DFT results

BaFeRhP₂ in I-4m2 by MACE-MPA-0 (machine-learned potential) -> B0 77 GPa
HfTi₂Zn in P4/mmm by HSE06 -> calculated band gap 0.00 eV
CsLiSO₄ in F-43m, on the lattice of CsLiSeO4 by AM05 (remark: without LO-TO splitting) -> maximum zone-center phonon frequency (no LO-TO splitting) 1037 cm⁻¹
SiN₂ in Pa-3, +1.5% uniaxial strain along [110], other dimensions held by r2SCAN+D3(BJ) -> minimum optical phonon frequency ω_min at the Γ point (imaginary modes negative) 414.2 cm⁻¹, mean high-frequency relative permittivity 5.222, long-wavelength refractive index n∞ averaged over polarisation directions 2.285